Simulation summary

formula & symmetry & functional & E$_{form}$ [eV atom⁻¹] \\
\hline
Be$_{2}$BiI & No. 156 & PET-OMat-S+D3(BJ) (machine-learned potential) & 0.3 \\